DFT results

crystal & system & functional & remark & result \\
\hline
fcc Rh Σ9 (221)[1$\bar{1}$0] symmetrical tilt grain boundary with S impurity & area per solute atom of 0.87 nm² & r2SCAN & only its sign was checked against measurements; the host has moments that may be an artifact & ΔW$_{sep}$ per solute atom (Rice-Wang), as-cleaved solute site, negative for embrittlement -1.74 eV; solute-induced change in work of separation, without solute migration to a more stable surface site -0.32 J m-2 \\
Cl substituting for Si at the coincidence interface of tetragonal MoSi2(110) with Si-terminated 3C-SiC(111) & 0.71 nm² of interface per solute atom, surface cell ratio 4:9, relative rotation 0.1°, residual SiC strain -2% / -2.3% & PBEsol & the same calculation in r2SCAN missed its lab check; an idealized interface, with no sites tried inside the SiC & change in ideal work of separation per segregant atom, Rice-Wang thermodynamic model, segregant on the MoSi$_2$ fracture surface (negative if embrittling) -1.38 eV \\
F at the coincidence interface of Mo(110) with N-terminated wurtzite AlN(000-1) & one solute atom per 0.84 nm², matched at 6:5 surface cells, rotated by 19.5°, AlN strained by 1.4% and -0.6% & r2SCAN & this method missed its lab check; an idealized interface, with no sites tried inside the AlN; a lower, rearranged form isn't counted; a lower, rearranged form on a fracture surface isn't counted & Rice-Wang strengthening energy per solute atom (positive = strengthening, negative = embrittling), solute remaining on the Mo surface -1.89 eV; change in work of separation per unit area (solute on the Mo fracture surface) -0.36 J m-2 \\
Σ5 (310)[001] symmetric tilt coincidence-site-lattice boundary in CsCl-type RuAl with Mo occupying the Ru site & area per solute atom of 0.84 nm² & RPBE & not checked against measurements & Rice-Wang ΔW$_{sep}$ per solute, most favorable free-surface site on either side of the fracture (< 0 embrittling) -0.19 eV \\
In solute atom at the [0001]-tilt Σ7 (21$\bar{3}$0) symmetric GB in hexagonal close-packed Ru & area per solute atom of 0.61 nm² & r2SCAN & only its sign was checked against measurements; the host has moments that may be an artifact & ΔW$_{sep}$ per solute atom (Rice-Wang), as-cleaved solute site, negative for embrittlement -0.66 eV; solute-induced change in work of separation, without solute migration to a more stable surface site -0.17 J m-2 \\
interstitial O at the Σ5 (210)[001] symmetric tilt grain boundary in CsCl-type NiAl & one solute atom per 0.73 nm² & PBEsol & not checked against measurements & ΔW$_{sep}$ per solute atom (Rice-Wang), as-cleaved solute site, negative for embrittlement -0.80 eV \\
thorium at the coincidence interface of iridium (111) with silicon-terminated 3C-SiC(111) & 0.77 nm² of interface per solute atom, surface cell ratio 4:3, relative rotation 30°, residual SiC strain 1.9% / 1.9% & r2SCAN & this method missed its lab check; an idealized interface, with no sites tried inside the SiC; the conductor would break within itself first & Rice-Wang strengthening energy per solute atom (positive = strengthening, negative = embrittling), solute remaining on the Ir surface -2.61 eV; change in work of separation per unit area (solute on the Ir fracture surface) -0.54 J m-2 \\
Zr-decorated bcc Mo Σ3(110) twist GB & area per solute atom of 0.84 nm² & r2SCAN & only its sign was checked against measurements & Rice-Wang ΔW$_{sep}$ per solute, most favorable free-surface site on either side of the fracture (< 0 embrittling) -1.05 eV; change in the Griffith work of interfacial separation due to the solute (most stable site on either fracture surface) -0.20 J m-2 \\
fcc Ir Σ9 (114)[1$\bar{1}$0] symmetrical tilt grain boundary with P impurity & area per solute atom of 1.25 nm² & PBEsol & only its sign in r2SCAN was checked against measurements; the parted cell's thin grains changed as it relaxed & ΔW$_{sep}$ per solute atom (Rice-Wang), as-cleaved solute site, negative for embrittlement -0.82 eV \\
Al-for-Si substitution at the B20 CoSi(001)//O-terminated α-quartz SiO$_2$(0001) coincidence interface & 1.54 nm² of interface per solute atom, surface cell ratio 8:7, relative rotation 0°, residual SiO$_2$ strain 2.9% / 1.8% & r2SCAN & this method missed its lab check; an idealized interface, with no sites tried inside the SiO2; the partner has distorted; the host has moments that may be an artifact; the interface was relaxed in a higher electronic state; the conductor would break within itself first; the fracture surfaces are metastable; the bare oxygen-rich face may have a lower form & change in ideal work of separation per segregant atom, Rice-Wang thermodynamic model, segregant on the CoSi fracture surface (negative if embrittling) 0.57 eV; change in work of separation per unit area, solute on the CoSi fracture surface 0.06 J m-2 \\
silver at the Σ7 (321)[$\bar{1}$11] symmetric tilt grain boundary in fcc copper & area per solute atom of 0.96 nm² & RPBE & only its sign in r2SCAN was checked against measurements & Rice-Wang ΔW$_{sep}$ per solute, most favorable free-surface site on either side of the fracture (< 0 embrittling) -0.28 eV \\
Tl at the Σ7 (321)[-111] symmetric tilt grain boundary in fcc Au & one solute atom per 0.95 nm² & PBEsol & only its sign in r2SCAN was checked against measurements & Rice-Wang ΔW$_{sep}$ per solute, most favorable free-surface site on either side of the fracture (< 0 embrittling) -0.95 eV \\
N segregated to the coincidence interface between Rh(111) and Ti(0001) & 1.00 nm² of interface per solute atom, supercell with 16:13 surface cells, rotation angle 13.9°, in-plane strains in Ti of 1.6% and 1.6% & r2SCAN & this method missed its lab check; an idealized interface, with no sites tried inside the Ti; a lower, rearranged form isn't counted; the conductor would break within itself first & Rice-Wang strengthening energy per solute atom (positive = strengthening, negative = embrittling), solute remaining on the Rh surface 1.53 eV; change in work of separation per unit area (solute on the Rh fracture surface) 0.24 J m-2 \\
Al at the Ru(0001)/TiN(111) coincidence interface with N-terminated TiN & 1.01 nm² of interface per solute atom, surface cell ratio 16:13, relative rotation 13.9°, residual TiN strain 0.3% / 0.3% & r2SCAN & this method missed its lab check; an idealized interface, with no sites tried inside the TiN & change in ideal work of separation per segregant atom, Rice-Wang thermodynamic model, segregant on the TiN fracture surface (negative if embrittling) -0.42 eV; change in work of separation per unit area, solute on the TiN fracture surface -0.07 J m-2 \\
Cl-for-Si substitution at the (113) twin interface in TiSi$_2$ with the C54 structure & 1 solute atom per 0.72 nm², axes chosen with a < b < c & RPBE & not checked against measurements; the fracture surfaces are metastable & Rice-Wang ΔW$_{sep}$ per solute, most favorable free-surface site on either side of the fracture (< 0 embrittling) -3.04 eV \\
S on the Mo site at the coincidence interface between tetragonal MoSi$_2$(110) and Ta-terminated TaN(0001) in the WC structure & 0.71 nm² of interface per solute atom, surface cell ratio 4:9, relative rotation 0.1°, residual TaN strain 2.8% / 2.5% & RPBE & the same calculation in r2SCAN missed its lab check; an idealized interface, with no sites tried inside the TaN; the conductor would break within itself first & change in ideal work of separation per segregant atom, Rice-Wang thermodynamic model, segregant on the MoSi$_2$ fracture surface (negative if embrittling) -2.96 eV \\